MnNi$_{2}$Al$_{4}$ in R$\bar{3}$m, rhombohedral, neutral missing Ni atom, 28-atom simulation cell, with respect to the elemental phases; DFT-HSE06 (remark: doubtful: it includes the strain energy of another functional's geometry); defect formation energy: 2.66 eV
Hf2Nb4CN5 in P3m1, neutral Hf vacancy (next to 3 C and 3 N), 48-atom cell, from the pure elements; DFT-r2SCAN; defect formation energy: 4.12 eV
Ta$_{4}$Ga$_{2}$N in Pbam, orthorhombic, neutral missing Ta atom (15-fold site), 28-atom simulation cell, with respect to the elemental phases; DFT-PBEsol; defect formation energy: 2.66 eV
FeAl$_{2}$B$_{2}$ in P4/mbm, tetragonal, neutral Al on the Fe site, 40-atom simulation cell, with respect to the elemental phases; DFT-r2SCAN (remark: doubtful: it includes the strain energy of another functional's geometry); defect formation energy: 1.38 eV
ordered Cd$_{0.875}$Hg$_{0.125}$S$_{0.875}$Se$_{0.125}$ in Cm, monoclinic, neutral Cd self-interstitial, 32-atom simulation cell, with respect to the elemental phases; DFT-PBEsol; defect formation energy: 0.96 eV
Pb$_{7}$HgTe$_{8}$ in Pmmm, orthorhombic, neutral missing Pb atom (site 4 of 4), 32-atom simulation cell, with respect to the elemental phases; DFT-HSE06 (remark: doubtful: it includes the strain energy of another functional's geometry); defect formation energy: 2.44 eV
ordered W$_{0.625}$Mo$_{0.375}$ in Pmm2, orthorhombic, neutral missing W atom (site 1 of 5), 32-atom cell, W-rich growth conditions; r2SCAN+SOC (remark: doubtful: it includes the strain energy of another functional's geometry); defect formation energy: 3.56 eV
LaTi2Rh2 in I4/mmm, neutral Ti-on-La antisite, 25-atom cell, from the pure elements; DFT-r2SCAN (remark: doubtful: a missing or small moment may come from starting with too little spin, or none); defect formation energy: 2.09 eV
Sr5Zn6 in Cmmm, neutral Zn vacancy (site 3 of 3), 33-atom cell, Sr-rich; r2SCAN+SOC (remark: doubtful: it includes the strain energy of another functional's geometry); defect formation energy: 0.40 eV
Sc$_{6}$PtP$_{2}$Se$_{3}$ in P$\bar{1}$, triclinic, neutral missing Se atom (site 2 of 2), 36-atom simulation cell, with respect to the elemental phases; DFT-HSE06 (remark: doubtful: it includes the strain energy of another functional's geometry); defect formation energy: 4.36 eV
Ca$_{3}$YAl$_{8}$ in P3m1, trigonal, neutral missing Ca atom (next to 12 Al, 3 Ca and 1 Y), 36-atom simulation cell, with respect to the elemental phases; MACE-MPA-0 (machine-learned potential); defect formation energy: 1.79 eV
TaW$_{2}$MoSi$_{8}$ in C2/m, monoclinic, neutral Ta on the W site, 36-atom simulation cell, with respect to the elemental phases; PET-MAD-S 1.6 (machine-learned potential); defect formation energy: -0.15 eV
MgZn$_{6}$Se$_{5}$Te$_{2}$ in R3m, rhombohedral, neutral missing Se atom (site 1 of 5), 42-atom simulation cell, with respect to the elemental phases; DFT (LDA) (remark: doubtful: it includes the strain energy of another functional's geometry); defect formation energy: 3.73 eV
Sn$_{2}$GeSi$_{9}$ in Pmm2, orthorhombic, neutral Si on the Ge site, 48-atom simulation cell, with respect to the elemental phases; DFT-r2SCAN; defect formation energy: 0.00 eV
MgGeNb2O8 in Cm, neutral Mg interstitial, 36-atom cell, from the pure elements; DFT (LDA) (remark: doubtful: it includes the strain energy of another functional's geometry); defect formation energy: -0.23 eV
ZnV2O4 in R3m, neutral O vacancy (site 4 of 4), 28-atom cell, from the pure elements; GAM (remark: doubtful: it includes the strain energy of another functional's geometry); defect formation energy: 4.41 eV
Ge$_{5}$Si$_{2}$C in Cm, monoclinic, neutral missing C atom, 32-atom simulation cell, with respect to the elemental phases; DFT-r2SCAN; defect formation energy: -0.54 eV
La$_{3}$FeGa$_{3}$Ge$_{2}$ in P31m, trigonal, neutral Ga on the Ge site, 27-atom simulation cell, with respect to the elemental phases; DFT-HSE06 (remark: doubtful: it includes the strain energy of another functional's geometry); defect formation energy: 0.75 eV
BaCa$_{2}$Br$_{6}$ in P$\bar{3}$1m, trigonal, neutral Ba on the Ca site, 27-atom simulation cell, with respect to the elemental phases; DFT-PBEsol; defect formation energy: -0.10 eV
Sb$_{6}$Se$_{4}$Te$_{5}$ in P$\bar{1}$, triclinic, neutral missing Se atom (6-fold site), 30-atom simulation cell, with respect to the elemental phases; SevenNet-l3i5+D3(BJ) (machine-learned potential); defect formation energy: 1.69 eV
Pd$_{9}$AgSn$_{2}$ in P4/mmm, tetragonal, neutral C at an interstitial site, 24-atom simulation cell, with respect to the elemental phases; DFT-PBEsol; defect formation energy: 1.26 eV
NiV2F12 in P-1, neutral V vacancy, 45-atom cell, from the pure elements; rVV10 (remark: doubtful: the run may have ended in a false, metastable or unconverged electronic or spin state); defect formation energy: 17.66 eV
NbNiSn in P6$_{3}$/mmc, hexagonal, neutral missing Ni atom, 36-atom simulation cell, with respect to the elemental phases; PET-OMat-S (machine-learned potential); defect formation energy: 0.85 eV
HgZn3S2Se2 in P3m1, neutral Se-on-S antisite (site 2 of 4), 48-atom cell, from the pure elements; DFT-r2SCAN; defect formation energy: 0.22 eV